Computed values

amorphous N57.14Si42.86, missing nitrogen atom, site-to-site average / HSE06 (remark: this method failed its lab check in oxides; a learned potential made the glass) / effective correlation energy U for charge state 0: 0.18 eV